DFT results

Fe3InCd2 in P4/mmm, no. 123
functional: HSE06
net magnetic moment: 1.40 μB per atom

MnO2 in Pnnm, no. 58
functional: LDA
net magnetic moment: 0.00 μB per atom